| crystal | system | theory | remark | core-level Ge 3d5/2 binding energy (from the vacuum level of the adsorbate-free surface, calibrated to one measured line) [eV] | core-level Ge 3d5/2 binding-energy shift (relative to the substrate's own line) [eV] |
|---|---|---|---|---|---|
| clean (100) surface of germanium with p(2×2) ordering of buckled dimers | surface Ge atom (bonded to H and 3 Ge; 0.4 Å below the adsorbate-free surface's top heavy atom) beside the adsorbed product of the step MeOH → OMe* + H* (MeOH dissociates at a bond to H), θ = 0.78 nm⁻² | PBEsol ΔSCF on r2SCAN+rVV10 geometries | a 3p hole stands in for the 3d one; the product may have lower forms | 33.86 | 0.04 |